First-principles data

Formula	System	Theory	Mean interatomic distance from Mg to its bonded neighbors [Å]
polar orthorhombic (Pca21) Hf0.5Zr0.5O2 with Mg on 3.12% of the cation sites and compensating vacancies on 1.56% of the O sites	film orientation (001), +1% biaxial strain, Zr16Hf15MgO63 simulation cell, one quasi-random structure	r2SCAN+rVV10	2.101